{"compound": "a Si vacancy with added 3 H near the interface of amorphous SiO2 on amorphous InGaZnO4", "system": "1.8 Å into the amorphous SiO2 from interface 1", "method": "HISS", "remark": "one site in one model; a metastable level in HSE06; includes a wider rearrangement of the stack; the same calculation in HSE06 missed its lab check", "thermodynamic transition level ε(+3/+2) relative to the valence band maximum of amorphous InGaZnO4 [eV]": 1.38, "thermodynamic transition level ε(+2/+1) relative to the valence band maximum of amorphous InGaZnO4 [eV]": 1.20, "thermodynamic transition level ε(+1/0) relative to the valence band maximum of amorphous InGaZnO4 [eV]": 1.63}
{"compound": "C on O's site with added H near the interface of amorphous HfO2 on amorphous InGaZnO4", "system": "1.0 Å into the amorphous InGaZnO4 from interface 2", "method": "HISS", "remark": "one site in one model; a metastable level in HSE06; the passivant doesn't stay bonded at the defect; includes a wider rearrangement of the stack; an unsure charge correction; the same calculation in HSE06 missed its lab check", "thermodynamic transition level ε(+6/+5) relative to the valence band maximum of amorphous InGaZnO4 [eV]": 1.22}